First-principles data

AM05 predicts that ZnTe (P63mc) (-1% biaxial strain in the (0001) plane) has an energy relative to the unstrained cell of 2.059 meV/atom and a mean in-plane stress, positive in tension of -1.073 GPa.

r2SCAN gives Mg$_4$TiSnO$_8$ (P$\bar{1}$) (-1% (001) biaxial strain) an energy relative to the unstrained cell of 2.323 meV/atom and a mean in-plane stress, positive in tension of -2.832 GPa.

MACE-MPA-0 (machine-learned potential) gives Nb$_7$Sn (I4/mmm) (+2.4% equibiaxial strain in (110), other strain components zero) an energy relative to the unstrained cell of 23.87 meV/atom and a mean in-plane stress, positive in tension of 8.015 GPa.

rev-vdW-DF2 predicts that GeSbTe$_3$ (R3m) (+1.5% (0001) biaxial strain) (remark: doubtful) has an energy relative to the unstrained cell of 2.670 meV/atom.

MACE-MPA-0 (machine-learned potential) gives 87R-SiC (R3m) (+1.5% strain applied along the [1$\bar{1}$00] axis) an energy relative to the unstrained cell of 3.013 meV/atom and a uniaxial stress, positive in tension of 6.131 GPa.

PBEsol gives In$_4$P$_2$BiSb (Pmm2) (-1% strain applied along the [100] axis) (remark: doubtful: the k-mesh, or the interpolation on it, may be too coarse) an energy relative to the unstrained cell of 0.768 meV/atom and a uniaxial stress, positive in tension of -0.648 GPa.

r2SCAN predicts that Pb$_3$ZrTi$_2$O$_9$ (Pm) (+0.8% strain applied along the [001] axis) has an energy relative to the unstrained cell of 0.287 meV/atom and a uniaxial stress, positive in tension of 1.200 GPa.

PBEsol predicts that Pt$_6$AgAu (P4/mmm) (-3% (001) biaxial strain) (remark: doubtful) has an energy relative to the unstrained cell of 23.36 meV/atom.

SevenNet-l3i5 (machine-learned potential) predicts that WNi$_7$ (Fm$\bar{3}$m) (+2.4% strain along [111], no Poisson relaxation) has an energy relative to the unstrained cell of 7.682 meV/atom and a uniaxial stress, positive in tension of 8.886 GPa.

PET-OMat-S (machine-learned potential) gives Zn4TeSSe2 (Cm, #8) (-2.4% uniaxial strain parallel to [010]) an energy relative to the unstrained cell of 3.349 meV/atom and a uniaxial stress, positive in tension of -1.846 GPa.

PET-OMat-S (machine-learned potential) gives TiMoGe (Pnma) (+1% uniaxial strain along [010]) an energy relative to the unstrained cell of 0.696 meV/atom and a uniaxial stress, positive in tension of 1.406 GPa.

r²SCAN+D3(BJ) predicts that Sr$_2$CaBr$_6$ (C2/m) (-1.5% strain applied along the [001] axis) has an energy relative to the unstrained cell of 0.890 meV/atom and a uniaxial stress, positive in tension of -0.514 GPa.

r²SCAN+D3(BJ) gives Sb$_2$Ga$_2$SSe$_5$ (Cm) (-1.5% strain applied along the [001] axis) an energy relative to the unstrained cell of 1.209 meV/atom and a uniaxial stress, positive in tension of -0.994 GPa.

PET-OMAD-S+D3(BJ) (machine-learned potential) gives delafossite AgInO2 (R-3m) (-3% biaxial strain in the (11-20) plane, other dimensions held) an energy relative to the unstrained cell of 30.38 meV/atom and a mean in-plane stress, positive in tension of -12.19 GPa.

r2SCAN predicts that FeSeO (P21/c) (+2.4% biaxial strain in the (100) plane) has an energy relative to the unstrained cell of 14.90 meV/atom and a mean in-plane stress, positive in tension of 7.973 GPa.

MACE-MPA-0 (machine-learned potential) gives Nb3Si2 (P4/mbm) (+1.6% biaxial strain in the (100) plane, other dimensions held) an energy relative to the unstrained cell of 11.35 meV/atom and a mean in-plane stress, positive in tension of 6.820 GPa.